diamond cubic Si in Fd-3m, Co on Si's site, in its lowest form at each charge by HSEsol => defect relaxation volume for q = 0 -4.6 Å3, min. slope of formation energy vs. (001) biaxial tensile strain across orientational variants of the defect, charge 0 -17 meV/%, upper bound over defect orientations of the formation energy change per unit tensile biaxial strain in the (001) plane, defect charge 0 141 meV/%, strain derivative of the defect formation energy for uniaxial stress along [110] (tensile strain positive), charge state 0, minimum over defect orientations -8 meV/%, dE_f/dε for uniaxial stress ∥ [110] (ε > 0 in tension, q = 0, max. over orientations) 66 meV/%
monoclinic hafnium dioxide, Co_{i} defect, in its lowest form at each charge by r2SCAN meta-GGA (remark: not checked against measurements) => Ω_rel for q = +1 with EF at the valence-band maximum 6.3 Å3, relaxation volume in charge state +1 with the Fermi level at the conduction band minimum 7.2 Å3
4H-carborundum, O_{i}-H_{i} associate, in its lowest form at each charge by r2SCAN meta-GGA (remark: not checked against measurements) => Ω_rel for q = -1 with EF at the valence-band maximum 12.7 Å3, relaxation volume in charge state -1 with the Fermi level at the conduction band minimum 12.4 Å3, dΔE_f/dε for (001) in-plane biaxial strain (positive in tension), q = -1, εF = 0 at the VBM -346 meV/%, minimum ∂E_form/∂ε over orientations, uniaxial tension along [100] with lateral relaxation, charge state -1, Fermi level at Ev -198 meV/%, maximum strain derivative of the defect formation energy over orientations, uniaxial tension along [100], charge state -1, Fermi level at the VBM -19 meV/%